In2ZrCl6 (space group P-3m1) | rVV10 | formation energy from the elements -1.64 eV atom⁻¹